First-principles data

## cyclo[CH2CH2CH2CH2CHCH] on Si-terminated tetragonal MoSi2(112)
r²SCAN+rVV10//rev-vdW-DF2 results
remark: the same calculation in rev-vdW-DF2 missed its lab check on binding energies
free energy of adsorption with harmonic vibrational contributions at 200 °C and 10 Pa: -0.07 eV
free energy of adsorption with harmonic vibrational contributions at 300 °C and 10 Pa: 0.21 eV
free energy of adsorption with harmonic vibrational contributions at 400 °C and 10 Pa: 0.49 eV

## slab model of the monoclinic Hf0.5Zr0.5O2 (011) surface (P21/c, free-standing, 8 cation layers), alternate-plane Hf/Zr ordering, with in-plane lattice relaxation, areas of the bulk-truncated slab, bare surfaces
r²SCAN+rVV10 results
remark: not checked against measurements
lower principal in-plane strain from the bulk's lattice (positive if tensile): -1.43 %
higher principal in-plane strain from the bulk's lattice (positive if tensile): 1.15 %
energy gained by relaxing the in-plane lattice: 6.8 meV per cation

## bare amorphous InGaZnO4 substrate, F atom (in ClF2; bonded to Cl, and to In of the surface) of reacted ClF3 (split into ClF2 (on In and O) and F (on Zn)), adsorbate coverage of 0.86 per nm²
r²SCAN ΔSCF on r²SCAN+rVV10 geometries results
remark: not checked against measurements; one small patch, and a learned potential made the glass; other products may be lower
initial-state part of the F 1s shift (relative to F bonded to Cl in gaseous ClF3, the mean over its unlike such atoms): -0.40 eV

## amorphous InGaZnO_x (In/Ga/Zn molar ratio 1/3/6), O atom (bonded to 2 In, 1 Ga and 1 Zn; 3.75 Å from the defect) at interstitial H (charge +1; as a hydroxyl; nearest metals Ga at 2.4 Å, In at 2.6 Å, In at 2.6 Å, Zn at 2.7 Å and Zn at 2.9 Å)
r2SCAN results
remark: not checked against measurements; a learned potential made the glass; without the cell's charged background, about 0.2 eV higher per unit of positive charge; with the core hole its sign may differ
O 1s XPS binding energy shift (initial-state approximation) referenced to the mean of all O sites in the defect-free film: 0.12 eV
initial-state oxygen 1s core-electron binding energy minus that of the same atom without the defect: 0.07 eV

## gas-phase dissociative ionization e⁻ + WOF4(NHMe2) → WOF3(NHMe2) + F⁺ + 2 e⁻
r²SCAN-D4//ωB97X-D3(BJ) results
remark: not checked against measurements
thermodynamic threshold (T = 0 K): 22.79 eV

## zirconium monochloride (space group R-3m, rhombohedral)
PBEsol results
remark: without dispersion, so weakly bound layers or chains may lie too far apart; the lattice has imaginary phonons at 295 K in one or more functionals
lattice parameter a (hexagonal setting): 3.393 Å
c-axis length of the hexagonal unit cell: 28.161 Å

## the reaction CH2CNHC* → CH2CNC* + H* on Co/Si-terminated CoSi(100)
harmonic transition-state theory on RPBE//rev-vdW-DF2 results
log10(k_1/s⁻¹), forward step, T = 200 °C: -0.4
log10(k_1/s⁻¹), forward step, T = 300 °C: 2.0
log10(k_1/s⁻¹), forward step, T = 400 °C: 3.6
lg(k_rev/s⁻¹) at 300 °C, site-normalised, unit coverages: -1.8

## chlorine-passivated Si0.5Ge0.5(100)-2×1 surface with a single Cl bonded to every dimer atom, etch step (*Ge)(*Si)GeCl2 + HCl(g) → (*Si)GeCl3 + *GeH (HCl breaking the Ge-Ge back bond; once the site has reacted with 1 HCl), at the Ge that starts bonded to Cl at 2.17, Cl at 2.18, Si at 2.41 and Ge at 2.45 Å, whose 2.45 Å bond breaks, 1.22 nm² cell
HSE06-D3(BJ)//r²SCAN+rVV10 with a ωB97M-V cluster correction results
remark: not checked against measurements; includes the strain of a crowded layer; one random arrangement of the alloy
binding energy of the reactant to the surface (negative if bound): -0.18 eV
relative energy of the product (separated reactants = 0): 0.04 eV

## a-Al2O3 (7.2 OH/nm²), reaction O-[C2H5]* + MoO2Cl2 → O-MoO2Cl* + [C2H5]Cl at a full inhibitor layer of iodoethane (bound by EtI + H* → C2H5* + HI; 4.5 per nm²), cell footprint 1.11 nm²
ωB97M-V//r²SCAN+rVV10 results
remark: not checked against measurements; one patch of a glass that a learned potential made; the slab has a lower form
ΔE_r for forming the adsorbed products from the non-interacting reactants: -1.05 eV
reaction energy to the fully separated products, referenced to the separated reactants: -1.13 eV

## wurtzite zinc(II) oxide, Pd atom occupying a Zn lattice site, overall spin moment 2 μB when the defect charge is +2, 3 μB when it is +1
r2SCAN results
remark: a lower electronic state was found; one charge would lose its carrier to a band; from an extrapolated curve; such values missed their lab check
relaxation energy in charge state +2, from the equilibrium geometry of charge state +1: 1.29 eV

## gas-phase dissociative ionization e⁻ + Cu(OH)(dmap) → Cu(dmap)⁺ + OH + 2 e⁻, dmap: 1-dimethylamino-2-propoxo
r²SCAN-D4//ωB97X-D3(BJ) results
remark: not checked against measurements
thermodynamic threshold (T = 0 K): 10.29 eV

## La-substituted Pbca Hf0.5Zr0.5O2 (antipolar orthorhombic), La/(all cations) = 6.25%, compensating O vacancy site fraction = 1.56%, on a (111) polar-phase template at +3% epitaxial strain, in its own energetically favored orientation, one Hf15Zr15La2O63 quasirandom configuration
HSE06 on r²SCAN+rVV10 geometries results
remark: not checked against measurements
calculated E_g (counting any defect levels): 5.41 eV

## (-111)-oriented monoclinic HfO2 after surface hydroxylation (2.3 × 10¹⁴ terminal and 2.3 × 10¹⁴ bridging OH groups/cm²), surface Hf atom (bonded to 6 O, and to O of the adsorbate; 1.6 Å below the adsorbate-free surface's top heavy atom) beside intact adsorbed SiMe3(OEt), adsorbate coverage of 0.76 per nm²
HSE06 ΔSCF on r²SCAN+rVV10 geometries results
remark: its lab check passed, but had no case like this; less sure for a transition metal in a compound
Hf 4f7/2 BE shift from the substrate signal: 0.36 eV

## In3Pt2 (space group P-3m1, trigonal), after r2SCAN structural relaxation
r²SCAN+SOC + Boltzmann transport with a constant relaxation time results
remark: the same calculation in r2SCAN missed its lab check on Hall coefficients for a constant mean free path
ordinary low-field Hall coefficient R_H for B ∥ a at 295 K (negative for electrons): 5.26 ×10⁻¹⁰ m³/C
ordinary Hall resistivity per unit field ρ_H/B at 295 K for weak B along c (negative for electron-like conduction): 5.55 ×10⁻¹⁰ m³/C
direction-averaged ordinary low-field Hall coefficient R_H at 295 K (negative for electrons): 5.36 ×10⁻¹⁰ m³/C

## amorphous Ga2O3, Ga atom (bonded to 5 O; 3.24 Å from the defect) at interstitial H (charge -1; as a hydroxyl; nearest metals Ga at 2.4 Å, Ga at 2.4 Å, Ga at 2.5 Å, Ga at 2.8 Å and Ga at 3.2 Å)
r2SCAN results
remark: such values missed their lab check; a learned potential made the glass; metals trap two of the electrons, and in HSE06 such forms are almost never as stable as charge +1; includes a lasting rearrangement of the glass
nuclear quadrupole coupling constant C_Q of ⁷¹Ga: 18.9 MHz
quadrupolar asymmetry: 0.73

## amorphous InGaZnO_x (In/Ga/Zn molar ratio 2/1/2), In atom (bonded to 6 O at 2.08 to 2.63 Å), defect-free quenched configuration #2
r²SCAN with semicore states results
remark: such values missed their lab check, which had only other elements; a learned potential made the glass
¹¹⁵In nuclear quadrupole coupling constant (C_Q): -141 MHz